Computed values

a bilayer of GaSe-type In2SeTe (Se-In-In-Te from the bottom) with its upper layer shifted 5/12 of the cell's long diagonal from AbbA AbbA stacking, sites lettered from the bottom, anions in capitals, AbbA BccB is at 1/3 | r²SCAN+rVV10 (remark: not checked against measurements) | energy relative to AbbA BccB stacking 12.32 meV per unit cell | interlayer spacing between the facing atomic planes 3.317 Å | electrostatic potential step (vacuum above minus below) 511.4 mV